Simulation summary

crystal & space group & case & functional & remark & net spin moment [Bohr magnetons per atom] \\
\hline
CeOPZn & R-3m & - & PBEsol+SOC & - & 0.2 \\
IrMnRhV & Pmmm & - & r2SCAN+SOC & doubtful & 0.5 \\
AlCu2Ti & P4/mmm & - & DFT-r2SCAN & - & 0.2 \\
CaF6Mo & Fm-3m & - & WC & - & 0.2 \\
Ba3CrO9Ta2 & P-3m1 & +1% uniaxial strain along [0001] & r2SCAN+rVV10 & - & 0.1 \\
Al2CrGe2Nb3 & P3m1 & - & MS0 & not the ground state & 0.5 \\
CoIrPtTi & P4222 & - & N12 & - & 0.4 \\
CrPt6Cu & Fm-3m & at 4 GPa & MGGAC & - & 0.4 \\